DFT results

Formula	Theory	Energy change in the hop [eV]	Migration barrier [eV]
Si diffusion across the Si⁴⁺-O-Si⁴⁺ bridge in amorphous SiO2 at a strain of +12.0% (model B, site 44, Si-O-Si bond angle 151°)	PET-MAD (a learned potential)	-0.211	1.89
Al hopping along O-Si⁴⁺-O in amorphous SiO2, model A (around 76: Si-O-Si 137° and 158°)	PET-MAD (a learned potential)	0.707	1.34
S hopping along Si²⁺-Si³⁺-O at a Si(001)/SiO2 interface, model B (entry 15: Si-Si 2.32 Å, Si-O-Si 138°) at -1.5% strain with charge +1	PET-MAD (a learned potential)	3.82	4.45
carbon diffusion via Si⁰-Si³⁺-O in Si(110)/SiO2 interface model H (entry 38, d(Si-Si) = 2.33 Å, ∠Si-O-Si = 137°)	r2SCAN (VASP, on a learned potential's structure)	4.51	4.51
O hopping along O-Si⁴⁺-O at a Si(110)/SiO2 interface, model G (around 40: Si-O-Si 165° and 133°) at -0.1% strain	PET-MAD (a learned potential)	-0.211	0.594
N migration along the Si⁰-Si²⁺-O path at the Si(001)/SiO2 interface under +6.0% strain (model B, entry 35, Si-Si bond length 2.42 Å, Si-O-Si bond angle 145°)	PET-MAD (a learned potential)	4.18	4.42
B migration along O-Si⁴⁺-O in a-SiO2 (model B, around site 1, Si-O-Si angles 117° and 130°)	PET-MAD (a learned potential)	-0.622	1.12
single thallium atom migrating along the O–Si⁴⁺–O linkage around site 30 (Si–O–Si angles 161° and 154°) at the model A Si(001)–SiO2 interface subjected to +5.0% strain	HSE06	0.0449	0.312
arsenic diffusion along the Si³⁺–O–Si⁴⁺ bridge (no. 6, bond angle 131°) in SiO2/Si(110) interface model A	PET-MAD (a learned potential)	0.191	0.807